DFT results

| formula | symmetry | system | method | distance between the Al-Al neighbours that the load stretches most (at 0% biaxial strain) [Å] | distance between the Al-Al neighbours that the load stretches most (at 0.8% biaxial strain) [Å] | distance between the Al-Al neighbours that the load stretches most (at 2% biaxial strain) [Å] | distance between the Al-Al neighbours that the load stretches most (at 4% biaxial strain) [Å] | distance between the Al-Al neighbours that the load stretches most (at 6% biaxial strain) [Å] | distance between the Al-Al neighbours that the load stretches most (at 8% biaxial strain) [Å] |
|---|---|---|---|---|---|---|---|---|---|
| Pt-Al compound PtAl2 | Fm-3m | fluorite-type structure, in biaxial tension in (100), equal strains in the plane, free along its normal | DFT (r2SCAN) | 2.949 | 2.973 | 3.008 | 3.067 | 3.126 | 3.185 |
| Nb-Al compound NbAl3 | I4/mmm | D022 structure, in biaxial tension in (110), equal strains in the plane, free along its normal | DFT (r2SCAN) | 2.710 | 2.731 | 2.764 | 2.818 | 2.872 | 2.926 |